First-principles data

Compound; System; Theory; Remark; E(+2/+1) − E_V, with E_V of InAs [eV]
an O vacancy near the interface of Al2O3 on In-terminated InAs(001); 0.4 Å into the amorphous Al2O3 from interface 1, the upper cation-terminated (001) face of InAs against Al2O3; TASK; "one site in one model; a metastable level in HSE06; includes a wider rearrangement of the stack; a lower structure may be missing; the same calculation in HSE06 missed its lab check"; 0.44